DFT results

Compound	Symmetry	Method	Net magnetic moment [μB per atom]
Fe-Co-Ni compound FeCo4Ni3	Pm	r2SCAN meta-GGA	1.52